Task: estimate the PBEsol result for wurtzite AlN alloyed with Lu at 8.33% of the cation sites ((0001) film at +1% biaxial strain, one quasi-random Al44Lu4N48 cell, lowest unconstrained path found for polarization reversal in 48 formula units) (remark: not checked against measurements).
Answer: energy barrier for polarization reversal 75.1 meV per formula unit

Q: What does r²SCAN+rVV10 give for hexagonal wurtzite AlN containing boron on 16.7% of cation sites, arranged as whole columns along [0001] (stress-free, Al40B8N48 cell, lowest unconstrained path found for polarization reversal in 48 formula units) (remark: not checked against measurements)?
A: The energy barrier for polarization reversal is 90.1 meV per formula unit.